First-principles data

Y4MgRuCu2 in R-3m; DFT-r2SCAN; mean Bader atomic volume of yttrium: 17.5 Å3; mean Bader atomic volume of magnesium: 17.3 Å3; mean Bader atomic volume of ruthenium: 31.5 Å3; mean Bader atomic volume of copper: 28.8 Å3
NbSe2IBr in P-1; r2SCAN+rVV10; zz component of the Nb electric-field-gradient tensor in its principal axis system: 7.39 ×10²¹ V/m²; (V_xx − V_yy)/V_zz at the Nb site: 0.35; unsigned quadrupole coupling constant (QCC) of Nb: 57.2 MHz; highest Nb NQR frequency: 9.44 MHz; zz component of the I electric-field-gradient tensor in its principal axis system: -39.5 ×10²¹ V/m²; (V_xx − V_yy)/V_zz at the I site: 0.78